DFT results

CuCo4InSe8 (space group F-43m, No. 216) | r²SCAN | electron density of states mass 1.6 m_e | effective density of conduction states at 300 K 5.2e+19 per cm³ | distance to the next conduction band 0.12 eV | hole mass 2.3 m_e | hole density of states mass 5.1 m_e | effective density of valence states at 300 K 2.9e+20 per cm³
C10H12ClNO3S (space group P-1) | r2SCAN+rVV10 | electron density of states mass 5.5 m_e | effective density of conduction states at 300 K 3.2e+20 per cm³ | distance to the next conduction band 0.19 eV | hole mass 15 m_e | hole density of states mass 10 m_e | effective density of valence states at 300 K 8.1e+20 per cm³
RbUGeO5 (space group C2/c, No. 15) | r2SCAN+U | electron density of states mass 6.5 m_e | effective density of conduction states at 300 K 4.2e+20 per cm³ | distance to the next conduction band of its spin 0.07 eV | hole density of states mass 36 m_e | effective density of valence states at 300 K 5.4e+21 per cm³ | distance to the next valence band of its spin 1.00 eV
SrCuTeF (space group P4/nmm, No. 129) | r²SCAN | electron density of states mass 0.43 m_e | effective density of conduction states at 300 K 7.2e+18 per cm³ | distance to the next conduction band 0.35 eV | hole mass 0.75 m_e | hole density of states mass 3.6 m_e | effective density of valence states at 300 K 1.7e+20 per cm³
Ca3EuZr4O12 (space group Pm, No. 6) | r²SCAN | electron density of states mass 0.64 m_e | effective density of conduction states at 300 K 1.3e+19 per cm³ | distance to the next conduction band of its spin 0.04 eV | distance to the conduction bottom of the other spin 0.08 eV | hole density of states mass 38 m_e | effective density of valence states at 300 K 5.9e+21 per cm³
BaCF (space group C2/m) | r²SCAN | electron density of states mass 1.6 m_e | effective density of conduction states at 300 K 5.2e+19 per cm³ | distance to the next conduction band 1.66 eV | hole mass 12 m_e | hole density of states mass 12 m_e | effective density of valence states at 300 K 1e+21 per cm³
CaCo2F6 (space group P-31m, No. 162) | r2SCAN+U | electron density of states mass 22 m_e | effective density of conduction states at 300 K 2.5e+21 per cm³ | distance to the next conduction band of its spin 0.00 eV | distance to the conduction bottom of the other spin 0.55 eV | hole mass 16 m_e | hole density of states mass 13 m_e
Fe2P5O15 (space group Pc, No. 7) | r2SCAN+U | electron density of states mass 10 m_e | effective density of conduction states at 300 K 8.4e+20 per cm³ | distance to the next conduction band of its spin 0.00 eV | distance to the conduction bottom of the other spin 3.15 eV | hole density of states mass 23 m_e | effective density of valence states at 300 K 2.8e+21 per cm³
Ba3TmRu2O9 (space group P63/mmc) | r²SCAN | electron density of states mass 15 m_e | effective density of conduction states at 300 K 1.4e+21 per cm³ | distance to the next conduction band of its spin 0.00 eV | hole mass 4.2 m_e | hole density of states mass 5.8 m_e | effective density of valence states at 300 K 3.5e+20 per cm³
Sr3HfV2O9 (space group C2, No. 5) | r2SCAN+U | electron density of states mass 3.0 m_e | effective density of conduction states at 300 K 1.3e+20 per cm³ | distance to the next conduction band of its spin 0.52 eV | hole mass 3.8 m_e | hole density of states mass 4.1 m_e | effective density of valence states at 300 K 2.1e+20 per cm³
Fr2TiS3 (space group Cmcm) | r2SCAN+rVV10 | electron density of states mass 3.7 m_e | effective density of conduction states at 300 K 1.8e+20 per cm³ | distance to the next conduction band 0.67 eV | hole mass 1.0 m_e | hole density of states mass 4.1 m_e | effective density of valence states at 300 K 2e+20 per cm³
Rb3WO3F3 (space group R3) | r²SCAN | electron density of states mass 3.4 m_e | effective density of conduction states at 300 K 1.6e+20 per cm³ | distance to the next conduction band 0.32 eV | hole density of states mass 34 m_e | effective density of valence states at 300 K 4.9e+21 per cm³ | distance to the next valence band 0.18 eV